* rhombohedral Bi2MnTe4 (manganese bismuth telluride) [R-3m, no. 166]: HSE06+D3 (remark: D3 may have made this false) shear modulus of a randomly oriented polycrystal 26.7 GPa, effective isotropic Young modulus Y 67.1 GPa, ν_iso 0.255, C11 86.5 GPa, C12 26.2 GPa, C13 31.7 GPa
* cubic Tl3TaS4 [I-43m, no. 217], geometry from r2SCAN plus rVV10 nonlocal correlation: G0W0@PBE theoretical minimum direct energy gap 3.48 eV [measured: band gap 2.6 eV]
* cyanospinel potassium tetracyanocadmate: rVV10 theoretical band gap 5.9 eV
* chalcopyrite AgGaS2 [I-42d], on the r2SCAN structure: DFT-HSE06 theoretical minimum direct energy gap 2.25 eV [measured: band gap 2.7 eV (300 K, thermal gap)]